{"compound": "tungsten gallium germanide W4GaGe", "space_group": "P4/mmm, #123", "method": "MACE-MPA-0 (machine-learned potential)", "bulk modulus B [GPa]": 261}
{"compound": "Pd5Au intermetallic", "space_group": "P4/mmm, #123", "method": "DFT-PBEsol", "bulk modulus B [GPa]": 199}
{"compound": "CaAg2S2", "space_group": "I41/amd", "method": "PET-OMAD-S (machine-learned potential)", "bulk modulus B [GPa]": 49}
{"compound": "Bi2Cl2I3Br", "space_group": "P1, #1", "method": "PET-OMat-S+D3(BJ) (machine-learned potential)", "bulk modulus B [GPa]": 10}
{"compound": "tungsten titanium molybdenum sulfide WTiMoS6", "space_group": "P3m1, #156", "method": "rVV10", "bulk modulus B [GPa]": 55}
{"compound": "calcium cadmium zinc telluride Ca2CdZnTe4", "space_group": "I-4, #82", "method": "PET-OMAD-S (machine-learned potential)", "bulk modulus B [GPa]": 33}
{"compound": "TiWSSe3", "space_group": "P3m1, #156", "method": "GFN1-xTB (tight binding)", "remark": "doubtful: it relaxed to a cell whose proportions differ from the given one's by over 8%", "bulk modulus B [GPa]": 54}
{"compound": "MoCrN", "space_group": "P4/nmm", "method": "HSE12s", "bulk modulus B [GPa]": 355}